Calculated properties

excess sulfur atom in a-WN, energetically most favourable site in one cell, with tungsten neighbours 2.34, 2.44 and 2.53 Å away, ZPVE omitted
functional: RPBE on rescaled r2SCAN geometries
remark: not checked against measurements; a learned potential made the glass
solution energy at the most stable site (per atom, from triplet S2 gas): -0.68 eV

excess bromine atom in a-TiSi, single cell, most stable site, Ti neighbors at 2.56, 2.58, 2.61, 2.62, 2.77, 2.83 Å, ZPE not included
functional: RPBE on rescaled r2SCAN geometries
remark: not checked against measurements; a site's energy may be too low, if the glass itself settled; a most stable site has a host atom moved to another place, and a lower one may have been missed; a learned potential made the glass
solution energy at the most stable site (per atom, from Br2 gas): 0.81 eV

excess fluorine atom in a-Ti₄₂Si₈N₅₀, in one cell, at the most stable site, with nearby atoms Si 1.69, Ti 2.29, N 2.55 Å away, without zero-point energy
functional: PBEsol on rescaled r2SCAN geometries
remark: not checked against measurements; a most stable site has a host atom moved to another place, and a lower one may have been missed; a learned potential made the glass
solution energy at the most stable site (per atom, from F2 gas): -4.38 eV

an extra O atom in amorphous Ti35Si22N43, in one cell, at the most stable site, with nearby atoms Si 1.63, Ti 2.02, Ti 2.14 Å away, without zero-point energy
functional: r²SCAN
remark: not checked against measurements; a most stable site has a host atom moved to another place, and a lower one may have been missed; a learned potential made the glass
solution energy at the most stable site (per atom, from triplet O2 gas): -4.55 eV

an extra B atom in amorphous Al60Ti40, mean over cells, without zero-point energy
functional: RPBE on rescaled r2SCAN geometries
remark: not checked against measurements; a site's energy may be too low, if the glass itself settled; a most stable site has a host atom moved to another place, and a lower one may have been missed; a learned potential made the glass
solution energy at the most stable site (per atom, from α-rhombohedral B): -0.80 eV
activation energy of diffusion: 1.86 eV

an extra He atom in amorphous Ti35Al15N50, in one cell, at the most stable site, with nearby atoms Al 2.43, Al 2.53, N 2.63, Ti 2.70, N 2.72, Al 2.73, N 2.75, Ti 3.40 Å away, without zero-point energy
functional: RPBE on rescaled r2SCAN geometries
remark: not checked against measurements; the glass itself settled at a site, which makes this unsure; a most stable site has a host atom moved to another place, and a lower one may have been missed; a learned potential made the glass
solution energy at the most stable site (per atom, from He gas): 0.55 eV

excess carbon atom in a-W₂N, single cell, most stable site, W neighbors at 2.11, 2.14, 2.15, 2.21, 2.21, 2.21 Å, ZPE not included
functional: PBEsol on rescaled r2SCAN geometries
remark: not checked against measurements; the glass itself settled at a site, which makes this unsure; a most stable site has a host atom moved to another place, and a lower one may have been missed; a learned potential made the glass
solution energy at the most stable site (per atom, from diamond): -0.95 eV

an extra H atom in amorphous W2C, mean over cells, without zero-point energy
functional: r²SCAN
remark: not checked against measurements; a learned potential made the glass
solution energy at the most stable site (per atom, from H2 gas): -0.07 eV

excess hydrogen atom in a-Ru₈₀P₂₀, average over simulation cells, zero-point energy not included
functional: PBEsol on rescaled r2SCAN geometries
remark: the same calculation in r2SCAN missed its lab check on diffusion barriers; a learned potential made the glass
solution energy at the most stable site (per atom, from H2 gas): -0.21 eV

an extra O atom in amorphous Mo36Si18N46, in one cell, at the most stable site, with nearby atoms Si 1.67, Mo 2.14, Mo 2.16, Mo 2.46 Å away, without zero-point energy
functional: PBEsol on rescaled r2SCAN geometries
remark: not checked against measurements; a most stable site has a host atom moved to another place, and a lower one may have been missed; a learned potential made the glass
solution energy at the most stable site (per atom, from triplet O2 gas): -3.43 eV

an extra O atom in amorphous WN, in one cell, at the most stable site, with nearby atoms W 1.96, W 1.99, W 2.02 Å away, without zero-point energy
functional: r²SCAN
remark: not checked against measurements; a most stable site has a host atom moved to another place, and a lower one may have been missed; a learned potential made the glass
solution energy at the most stable site (per atom, from triplet O2 gas): -3.20 eV

excess chlorine atom in a-TiSi, one cell, lowest-energy site, 5 × Ti at 2.35, 2.39, 2.49, 2.53, 2.67 Å, zero-point energy not included
functional: PBEsol on rescaled r2SCAN geometries
remark: not checked against measurements; a most stable site has a host atom moved to another place, and a lower one may have been missed; a learned potential made the glass
solution energy at the most stable site (per atom, from Cl2 gas): -0.58 eV

excess chlorine atom in a-W₂C, one simulation cell, energetically preferred site, four W atoms at 2.36, 2.37, 2.45 and 2.50 Å, ZPE neglected
functional: r²SCAN
remark: not checked against measurements; a most stable site has a host atom moved to another place, and a lower one may have been missed; a learned potential made the glass
solution energy at the most stable site (per atom, from Cl2 gas): 1.68 eV

excess boron atom in a-Ti₄₂Si₈N₅₀, average over simulation cells, zero-point energy not included
functional: RPBE on rescaled r2SCAN geometries
remark: not checked against measurements; a most stable site has a host atom moved to another place, and a lower one may have been missed; the glass itself settled at a site, which makes this unsure; a cell of the glass isn't fully settled; a learned potential made the glass
solution energy at the most stable site (per atom, from α-rhombohedral B): -0.85 eV

excess oxygen atom in a-TaB₂, in one cell, at the most stable site, with nearby atoms B 1.49, Ta 2.07, Ta 2.14, Ta 2.17 Å away, without zero-point energy
functional: r²SCAN
remark: not checked against measurements; a most stable site has a host atom moved to another place, and a lower one may have been missed; a learned potential made the glass
solution energy at the most stable site (per atom, from triplet O2 gas): -2.18 eV

excess hydrogen atom in a-Ta₅₀Si₂₀N₃₀, average over simulation cells, zero-point energy not included
functional: r²SCAN
remark: not checked against measurements; a learned potential made the glass
solution energy at the most stable site (per atom, from H2 gas): -0.19 eV

excess sulfur atom in a-W₂N, one cell, lowest-energy site, 5 × W at 2.31, 2.37, 2.46, 2.47, 2.53 Å, zero-point energy not included
functional: PBEsol on rescaled r2SCAN geometries
remark: not checked against measurements; the glass itself settled at a site, which makes this unsure; a cell of the glass isn't fully settled; a most stable site has a host atom moved to another place, and a lower one may have been missed; a learned potential made the glass
solution energy at the most stable site (per atom, from triplet S2 gas): -2.34 eV

an extra O atom in amorphous Ta50Si20N30, in one cell, at the most stable site, with nearby atoms Ta 2.14, Ta 2.17, Ta 2.18, Ta 2.19 Å away, without zero-point energy
functional: r²SCAN
remark: not checked against measurements; a site's energy may be too low, if the glass itself settled; a most stable site has a host atom moved to another place, and a lower one may have been missed; a learned potential made the glass
solution energy at the most stable site (per atom, from triplet O2 gas): -3.53 eV